Simulation summary

[DFT-r2SCAN] Gd0.5Y1.5WO6 (P212121), random alloy: ΔH_mix = 0.6 meV/atom, net spin magnetic moment per atom = 0.00 μ_B/atom
[r2SCAN+U] Ni0.625Mg0.375MoO4 (P2/c), random-alloy phase: ΔH_mix = 0.9 meV/atom, net spin magnetic moment per atom = 0.00 μ_B/atom
[DFT-r2SCAN] Be0.5Mn0.5Se (F-43m), random-alloy phase: ΔH_mix = 52.8 meV/atom, symmetric Margules parameter W = 0.423 eV per shared site, net spin magnetic moment per atom = 0.00 μ_B/atom, unit-cell volume increase over the Vegard value = 0.0 %
[r2SCAN+U] Ni0.5Mg1.5V2O7 (P21/c), random-alloy phase: ΔH_mix = 0.1 meV/atom, symmetric Margules parameter W = 0.004 eV per shared site, net spin magnetic moment per atom = 0.00 μ_B/atom
[r2SCAN+U] CaV0.125Ti0.875O3 (Pnma), random-alloy phase: ΔH_mix = 2.0 meV/atom, symmetric Margules parameter W = 0.090 eV per shared site, net spin magnetic moment per atom = 0.00 μ_B/atom
[DFT-r2SCAN] Ir0.5Ti0.5O2 (P42/mnm), random-alloy phase: ΔH_mix = 41.1 meV/atom, symmetric Margules parameter W = 0.493 eV per shared site, net spin magnetic moment per atom = 0.04 μ_B/atom, unit-cell volume increase over the Vegard value = 0.6 %
[DFT-r2SCAN] Sn0.5Ir0.5O2 (P42/mnm), random-alloy phase: ΔH_mix = 55.7 meV/atom, symmetric Margules parameter W = 0.668 eV per shared site, net spin magnetic moment per atom = 0.05 μ_B/atom, unit-cell volume increase over the Vegard value = 0.5 %
[r2SCAN+U] Ni0.375Zn0.625TiO3 (R-3), random alloy: ΔH_mix = 0.6 meV/atom, symmetric Margules parameter W = 0.014 eV per shared site, net spin magnetic moment per atom = 0.00 μ_B/atom
[r2SCAN+rVV10] Ge0.938Pd0.062S (Pnma), random-alloy phase (remark: The cell didn't keep the structure that is given, since its layers have bonded to each other (one Pd-S contact between them has closed from 3.23 to 2.46 Å), so its values are those of a distorted form): ΔH_mix = 21.7 meV/atom, symmetric Margules parameter W = 0.741 eV per shared site, mass per unit volume = 4.28 g/cc, unit-cell volume increase over the Vegard value = 0.0 %
[r2SCAN+rVV10] B0.946Ga0.054N (P63/mmc), random alloy (remark: The cell didn't keep the structure that is given, since its layers have bonded to each other (one Ga-N contact between them has closed from 3.33 to 2.06 Å), so its values are those of a distorted form): ΔH_mix = 58.5 meV/atom, symmetric Margules parameter W = 2.307 eV per shared site, mass per unit volume = 2.53 g/cc, unit-cell volume increase over the Vegard value = 2.1 %
[r2SCAN+U] ZnV1.5Rh0.5O4 (I41/a), random-alloy phase: ΔH_mix = -0.8 meV/atom, symmetric Margules parameter W = -0.014 eV per shared site, net spin magnetic moment per atom = 0.00 μ_B/atom
[r2SCAN+U] Ni0.25Zn0.75TiO3 (R-3), random-alloy phase: ΔH_mix = 0.6 meV/atom, symmetric Margules parameter W = 0.017 eV per shared site, net spin magnetic moment per atom = 0.00 μ_B/atom